compound	symmetry	case	method	result
orthorhombic Al3 N2 P1	Imm2, #44	(001)-plane biaxial strain: +1.6%	DFT-r2SCAN	volume 13.2 Å³/atom
hexagonal Al3 Cu1 Ir2 Y3	P-62m, #189	lattice fixed to that of Y3Ni2CuAl3	DFT-PBEsol	phonon-limited in-plane resistivity ρab at 300 K 48.27 micro-ohm cm; c-axis resistivity due to electron-phonon scattering at 300 K 13.42 micro-ohm cm; λe-ph 0.411; electron mean free path at 300 K 6.102 nm